Simulation summary

When copper hopping between interstitial positions in InP [F4̄3m] (zinc-blende, q=+1) is calculated with DFT-HSE06, the migration barrier for 3D diffusion is 0.74 eV.
When a random solid solution of Cu₀.₃₇₅Mg₀.₆₂₅O [Fm3̄m] is calculated with DFT-r2SCAN (remark: The cell didn't keep the structure that is given, since it was strained by 5%, so its values are those of a distorted form), the volume is 9 Å³/atom.